Computed values

1. trigonal V₃OI₇ in P3m1, no. 156: r²SCAN+U+rVV10 absolute local spin moment on V including SOC 1.66 μB, total spin magnetic moment with spin-orbit coupling 6.04 μB per formula unit
2. Sr4GaON3 in Pbca: r2SCAN effective mass of electrons 0.32 m_e
3. monoclinic Cs₂NpB₂O₇ in C2/c, no. 15: r²SCAN+U nearest-neighbour B–O distance 1.35 Å, nearest-neighbour Np–O distance 1.82 Å, nearest-neighbour Cs–O distance 3.00 Å
4. orthorhombic CsCuPuS₃ in Cmcm, no. 63: r²SCAN+rVV10 shear modulus 23.1 GPa, Young modulus 57.5 GPa, lateral contraction ratio ν 0.24, crystal density 5.75 g/cm³, incompressibility K 35.4 GPa, universal anisotropy index A^U 0.93